Calculated properties

Formula & Space group & System & Method & Remark & Result \\
\hline
Al$_{3}$H$_{7}$S & P3m1 & - & r2SCAN+rVV10 & - & exfoliation energy per unit area 8.5 meV/Å²; E$_{exfoliation}$ 21 meV/atom; exfoliation energy for a more favorable stacking order 10.5 meV/Å²; electrostatic potential step across the monolayer 0.98 eV; layer height h from lowest to highest nucleus 2.74 Å \\
samsonite (MnAg$_{4}$Sb$_{2}$S$_{6}$) & - & (001) surface, S termination above Sb, from the bulk band edges & HSE06 & - & ionization potential 6.23 eV \\
HfO$_{2}$ & - & argon interstitial migration, polar orthorhombic, q=0 & r²SCAN & this method missed its lab check & ΔE$_{m}$ ([1 0 0] direction) 1.58 eV \\
antifluorite Na$_{2}$S & Fm-3m & F$_{S}$, under the most favorable growth conditions for the defect & r2SCAN with HSE06 band edges & - & formation energy at the VBM for charge state +1 -1.56 eV; formation energy at the VBM for charge state 0 1.37 eV; formation energy at the VBM for charge state -1 5.02 eV \\
Ca$_{2}$BiO$_{6}$As & Cmc2$_{1}$ & O$_{i}$ & r2SCAN with HSE06 band edges & further charges may be stable & (+/0) donor level above the valence band 0.63 eV; (+/0) donor level below the conduction band 3.90 eV; (0/2-) transition level above the valence band 1.71 eV; (0/2-) transition level below the conduction band 2.81 eV \\
Cs$_{3}$PuO$_{4}$(OH)$_{2}$·3H$_{2}$O & C2/c & (100) surface, half a plane of CsO termination above H & r²SCAN & - & depth of empty surface states below the conduction band minimum 0.11 eV; directionally averaged tensile surface stress 0.3 N/m \\
GaPt$_{2}$Zr$_{2}$Sb & I-42d & H$_{i}$, under the most favorable growth conditions for the defect & r2SCAN with HSE06 band edges & - & formation energy at the VBM for charge state +1 0.64 eV; formation energy at the VBM for charge state -1 2.61 eV \\
ordered Hf$_{0.5}$Zr$_{0.5}$O$_{2}$ & Pc & Sc$_{Hf}$-Sr$_{Hf}$ pair, ordered alloy & HSE06 & the host may rearrange around Sc_Hf–Sr_Hf(+1); another spin is within 0.1 eV & total magnetization for charge state q = +1 0 Bohr magnetons \\
Y$_{3}$As$_{2}$P & P-3m1 & (10-12) surface, Y$_{3}$As$_{2}$P termination above Y$_{3}$As$_{2}$P & r²SCAN & - & work function Φ 3.95 eV \\
alpha-quartz SiO$_{2}$ & - & B$_{Si}$-H$_{i}$ pair & r²SCAN & - & complex binding energy for B$_{Si}^{×}$ + H$_{i}^{•}$ ⇌ (B$_{Si}$–H$_{i}$)$^{•}$ (positive if bound) 0.79 eV; complex binding energy for B$_{Si}$′ + H$_{i}^{•}$ ⇌ (B$_{Si}$–H$_{i}$)$^{×}$ (positive if bound) 2.31 eV \\
Tl$_{3}$PS$_{4}$ & Pnma & (011) surface, S termination above Tl & r2SCAN+rVV10 & - & directionally averaged tensile surface stress 0.1 N/m \\
SrVO$_{5}$SeF & Pbca & hole self-trapping & r²SCAN & - & polaron self-trapping energy 0.69 eV; level position above the VBM 1.71 eV; distortion energy E$_{dist}$ 1.02 eV \\
Ti$_{2}$Hf$_{2}$N$_{3}$ & C2/m & (100) surface, Hf termination above Ti & r²SCAN & - & work function Φ 4.69 eV \\
Gd0.5Sc0.5AlO3 & Pnma & random alloy & r²SCAN & - & mean magnitude of m$_{s}$(Gd) inside atomic spheres 6.84 Bohr magnetons \\
C$_{7}$H$_{7}$ClCoN$_{2}$O$_{4}$ & C2/c & - & r2SCAN+rVV10 & - & hull distance 206 meV/atom; energy of cohesion 4.93 eV atom⁻¹; theoretical density 2.08 g/cm^3 \\
CaV2O4 & P21/m & - & r2SCAN+U & - & formation energy per atom -2.79 eV atom⁻¹ \\
beta-Ga$_{2}$O$_{3}$ & C2/m & C$_{O}$-Ca$_{Ga}$ pair & r²SCAN & the host may rearrange around C_O–Ca_Ga(+3); C_O–Ca_Ga(+3) may not be converged & metastable (3+/2+) triple donor level above the valence band 1.40 eV \\
Y$_{3}$SiTe$_{2}$ & Immm & (001) surface, Te termination above Y & r2SCAN+rVV10 & - & γ$_{surf}$ 0.76 J/m2 \\
DyPtSb & F-43m & (110) surface, ending in DyPtSb over DyPtSb & r²SCAN & 4f levels left out & directionally averaged tensile surface stress 1.3 N/m \\
GaN & - & C$_{Ga}$-Si$_{Ga}$ pair & HSE06 & - & total magnetization for charge state q = +2 0 Bohr magnetons; total magnetization for charge state q = +1 1 Bohr magnetons \\
Cd$_{2}$K$_{3}$SbO$_{6}$ & C2/m & K$_{Cd}$ & r2SCAN with HSE06 band edges & further charges may be stable & spectral width of the emission at room temperature (e⁻ capture, initial q = 0) 0.58 eV \\
xenotime TbPO$_{4}$ & - & Tb$_{i}$, under the most favorable growth conditions for the defect & r2SCAN with HSE06 band edges & further charges may be stable & formation energy at the VBM for charge state +3 -5.45 eV; formation energy at the VBM for charge state +2 -1.28 eV; formation energy at the VBM for charge state +1 2.54 eV; formation energy at the VBM for charge state 0 7.85 eV; formation energy at the VBM for charge state -1 13.13 eV; formation energy at the VBM for charge state -2 20.14 eV \\
wadsleyite (Mg$_{2}$SiO$_{4}$) & Imma & V$_{O}$, 4e site (0, 0.25, 0.78) & HSE06 & further charges may be stable & (2+/+) double donor level above the valence band 2.74 eV; (2+/+) double donor level below the conduction band 3.89 eV; (+/0) donor level above the valence band 4.13 eV; (+/0) donor level below the conduction band 2.50 eV \\
ThP$_{2}$ & Pnma & (001) surface, ThP termination above P & r²SCAN & - & work function Φ 4.11 eV \\